Calculated properties

[r2SCAN] Mn4AsTe3 [P-43m]: magnetic moment = 0.00 μB/atom
[HSE06] monoclinic AgLaTe2 [P2_1/c]: magnetic moment = 0.00 μB/atom
[Boltzmann equation in r2SCAN] Cu3Au3Ta2Te8 [R3m], temperature: 300: mean lattice thermal conductivity at 300 K by the Boltzmann equation in r2SCAN = 1.84 W/(m K), lattice thermal conductivity in its worst direction at 300 K by the Boltzmann equation in r2SCAN = 1.83 W/(m K), ratio of the best direction's lattice thermal conductivity to the worst's at 300 K by the Boltzmann equation in r2SCAN = 1.00, mean width of the phonons, as a share of their frequency, at 300 K by the Boltzmann equation in r2SCAN = 2.77 %, share of the lattice thermal conductivity that is tunnelling between modes at 300 K by the Boltzmann equation in r2SCAN = 2.80 %
[r2SCAN+U] CrBO3 [R-3c], temperature: 300: share of the heat-carrying phonons' scattering that is by four-phonon collisions at 300 K by the Boltzmann equation in r2SCAN+U = 2.7 %, free path beyond which half of the heat is carried at 300 K by the Boltzmann equation in r2SCAN+U = 73.9 nm
[r2SCAN] tetragonal Ni3Co4Fe [I4/mmm]: bulk modulus = 214 GPa
[r2SCAN] LiInPb2 [P4/mmm], (221) surface: work function = 3.80 eV
[HSE06+D3] trigonal WCuTe2Cl [P3m1]: computed least direct gap = 1.43 eV, density = 8.37 g/cm³, energy above competing phases = 28 meV/atom
[r2SCAN+rVV10] rhombohedral SnRh7Bi4AgSe11 [R3]: volume = 20.3 Å³/atom
[r2SCAN] rhombohedral Al3Ga2SeI9 [R-3]: shear modulus = 2 GPa, Young's modulus = 7 GPa
[r2SCAN+rVV10] triclinic Se8S [P1], temperature: 300: lattice thermal conductivity in its best direction at 300 K by the Boltzmann equation in r2SCAN = 2.77 W/(m K), mean lattice thermal conductivity with one isotope of each element at 300 K by the Boltzmann equation in r2SCAN = 1.37 W/(m K), share of the heat-carrying phonons' scattering that is by four-phonon collisions at 300 K by the Boltzmann equation in r2SCAN = 11.1 %, free path beyond which half of the heat is carried at 300 K by the Boltzmann equation in r2SCAN = 11.5 nm, lattice thermal conductivity along a at 300 K by the Boltzmann equation in r2SCAN = 1.86 W/(m K), lattice thermal conductivity along b at 300 K by the Boltzmann equation in r2SCAN = 1.87 W/(m K)
[Boltzmann equation in PET-MAD, on a structure that the potential relaxed and DFT didn't] LiAlW4Si7N16 [R3m], temperature: 300: share of the lattice thermal conductivity that is tunnelling between modes at 300 K by the Boltzmann equation in a learned potential = 1.29 %, share of the heat-carrying phonons' scattering that is by four-phonon collisions at 300 K by the Boltzmann equation in a learned potential = 1.7 %, free path beyond which half of the heat is carried at 300 K by the Boltzmann equation in a learned potential = 243.4 nm, lattice thermal conductivity along a at 300 K by the Boltzmann equation in a learned potential = 128.80 W/(m K), lattice thermal conductivity along b at 300 K by the Boltzmann equation in a learned potential = 128.80 W/(m K), lattice thermal conductivity along c at 300 K by the Boltzmann equation in a learned potential = 3.42 W/(m K)
[DD-RSH-CAM with spin-orbit coupling] ZnGe4Te5 [P3m1]: computed band gap = 0.80 eV
[HSE06 with spin-orbit coupling where it matters, at 300 K] monoclinic ordered GeTe0.75Se0.25 [P2/c]: density-of-states mass of the holes in HSE06 = 0.20 mₑ, density-of-states mass of the electrons in HSE06 = 0.57 mₑ
[r2SCAN's bands fitted to HSE06's (with spin-orbit coupling)] tetragonal Ga2In2AuAg3Te8 [P-4], temperature: 900, bands: hse06, doping: 19: band gap of the bands used, in HSE06 with spin-orbit coupling, negative for an overlap = 0.69 eV
[r2SCANh] tetragonal ZnCdSi2As4 [I-4]: electronic permittivity = 10.41, lowest optical vibration at Γ = 65 cm⁻¹, highest vibration at Γ, with the longitudinal shift = 411 cm⁻¹
[HSE06] tetragonal GaInZn2Li2P4 [P-4m2]: computed least direct gap = 1.47 eV, density = 4.05 g/cm³, energy above competing phases = 16 meV/atom